{"compound": "MoSe₃", "space_group": "Cmcm", "method": "r2SCAN+rVV10", "volume [Å³ per atom]": 24.2}